Computed values

formula  space group  system  functional  result
In2SeS  -  atomically thin sheet, bilayer, 180° twist, Se on top of S  PBE+D3(BJ)  lattice parameter a 3.945 angstrom; mean distance to the closest neighbouring atom 2.598 angstrom; thickness excluding van der Waals radii 14.23 angstrom; centre-to-centre interlayer spacing 8.938 angstrom
Ni2Pd2SiGe3  Pm  2 + 2 superlattice  SCAN  theoretical bandgap energy 0.00 eV
MoTe2  -  atomically thin sheet, parallel-stacked bilayer, Te on top of Te  DFT-LDA  valence band maximum below the vacuum level 5.08 eV
Cu2ScAlO4  P-6m2  2 + 2 superlattice  MACE-MPA-0 (machine-learned potential)  atomic volume 11.7 A^3/atom